Calculated properties

Formula, Symmetry, System, Theory, Density of states within about 0.4 eV of the Fermi energy [states/eV per atom]
Sr-Ag compound SrAg₅, No. 216, "Y incorporated on the Sr sublattice (YSr), 1 in every 4 substituted", r2SCAN-L, 0.439
Ge₂Si₆TaTi₃, No. 21, "neutral vacancy on the Si sublattice (VSi) (14-fold site), supercell of 24 atoms", HSE12s, 0.339